Simulation summary

According to SevenNet-l3i5 (machine-learned potential), VPt$_{3}$S$_{8}$ in #10 (remark: doubtful: it includes the strain energy of another functional's geometry) has a formation energy of -0.41 eV per atom. According to PBE+U, RbAg$_{2}$FeO$_{3}$ in #62 has a formation energy of -0.98 eV per atom. According to LAK, monoclinic Nb$_{6}$C$_{5}$ (remark: doubtful: it includes the strain energy of another functional's geometry) has a formation energy of -0.68 eV per atom. At the PBE level, Hf$_{5}$VC$_{4}$ in #164 (remark: doubtful: it includes the strain energy of another functional's geometry) shows a formation energy of -0.61 eV per atom. According to r2SCAN, PtNiGeSi in P4mm (remark: doubtful: it includes the strain energy of another functional's geometry) has a formation energy of -0.30 eV per atom. According to LDA, Fe2Ni in P-3m1 (remark: doubtful: it includes the strain energy of another functional's geometry) has a formation energy of 0.09 eV per atom. At the PET-OMAD-S (machine-learned potential) level, Sn2TiGeS4Se4 in C2 shows a formation energy of -0.44 eV per atom. According to SevenNet-0 (machine-learned potential), La$_{2}$AlLuO$_{6}$ in #156 has a formation energy of -3.13 eV per atom. At the rev-vdW-DF2 level, PbCdSiTe$_{4}$ in #160 shows a formation energy of -0.14 eV per atom. At the optB88-vdW level, In4N3P in P-43m shows a formation energy of 0.05 eV per atom. According to LAK, AuInSn$_{3}$ in #9 (remark: doubtful: it includes the strain energy of another functional's geometry) has a formation energy of 0.13 eV per atom. According to PET-OMAD-S (machine-learned potential), YScAl$_{2}$N$_{4}$ in #12 has a formation energy of -1.53 eV per atom.